First-principles data

CAM-B3LYP predicts that Cs₂ThI₆ (space group P3̄m1) has a calculated largest energy gap near the Fermi level of 6.898 eV and a calculated HOMO-LUMO energy gap ΔEHL of 6.898 eV. HSE06 hybrid DFT gives Se substituting for Ti in cubic TiS2 (space group Fd-3m) (1 in 16) (remark: doubtful: this method may have relaxed the cell to another structure than the given one) a calculated largest energy gap near the Fermi level of 0.716 eV and a calculated HOMO-LUMO energy gap ΔEHL of 0.716 eV. When undoped TiS2 (P-3m1) is measured, the band gap is 0.2 eV (approximate, degenerate semiconductor).